First-principles data

r2SCAN+U run on MnNiMg14O16 (space group #47) finished: isochoric specific heat at 298 K = 0.841 J/(g K)
r2SCAN and r2SCAN+rVV10 run on Cs2GeCl6 (space group #225) finished: static dielectric constant = 5.0